TASK on r²SCAN geometries predicts that Bi-doped 4H-SiC (P6₃mc, 0.781% of Si sites substituted, 3.8×10²⁰ cm⁻³) (neutral dopant in a periodic supercell, quasi-cubic site with 4 C neighbors, undoped r2SCAN lattice parameters, 3m site symmetry, without SOC) (remark: not checked against measurements; another form is close in energy, and other methods may prefer it) has a calculated average position of the spin-majority impurity-derived gap band with respect to the valence band top of 2.62 eV, a calculated energy of the in-gap impurity band bottom in the majority-spin channel with respect to the valence band edge of 2.38 eV, a calculated top of the majority-spin in-gap impurity band relative to the VBM of 2.74 eV, a filling fraction of the dopant-induced majority-spin band in the gap of 91 %, a Bi site-projected character of the majority-spin impurity band (IB) within the bandgap of 31 % and a fraction of the majority-spin in-gap impurity band localized on the nearest neighbors of Bi of 40 %.
TASK on r²SCAN+rVV10 geometries gives γ-InSe (R3m) with Sn on 6.25% of the In sites (1.1×10²¹ cm⁻³) (bulk layered crystal, periodic array of neutral dopants, site beside 3 Se and 1 In (in its layer's upper half, along z), at the undoped r2SCAN+rVV10 lattice, site symmetry 3m, no spin-orbit coupling) (remark: not checked against measurements; another form is close in energy, and other methods may prefer it; its carriers are neither clearly free nor bound) a calculated average position of the spin-majority impurity-derived gap band with respect to the valence band top of 1.31 eV, a calculated energy of the in-gap impurity band bottom in the majority-spin channel with respect to the valence band edge of 0.67 eV, a calculated top of the majority-spin in-gap impurity band relative to the VBM of 1.59 eV, a filling fraction of the dopant-induced majority-spin band in the gap of 77 %, a Sn site-projected character of the majority-spin impurity band (IB) within the bandgap of 23 % and a fraction of the majority-spin in-gap impurity band localized on the nearest neighbors of Sn of 52 %.
LAK on r²SCAN+rVV10 geometries gives 2H-MoTe2 (P63/mmc) with Br on 6.25% of the Te sites (1.6×10²¹ cm⁻³) (bulk layered crystal, periodic array of neutral dopants, at the undoped r2SCAN+rVV10 lattice, site symmetry m, no spin-orbit coupling) (remark: not checked against measurements; another form is close in energy, and other methods may prefer it) a calculated average position of the spin-majority impurity-derived gap band with respect to the valence band top of 0.44 eV, a calculated energy of the in-gap impurity band bottom in the majority-spin channel with respect to the valence band edge of 0.20 eV, a calculated top of the majority-spin in-gap impurity band relative to the VBM of 0.61 eV, a filling fraction of the dopant-induced majority-spin band in the gap of 100 %, a Br site-projected character of the majority-spin impurity band (IB) within the bandgap of 4 % and a fraction of the majority-spin in-gap impurity band localized on the nearest neighbors of Br of 70 %.